Calculations on ordered Al0.5In0.5GaS3 (No. 146) with PET-OMat-S (machine-learned potential) yield a volume of 19.5 Å³/atom.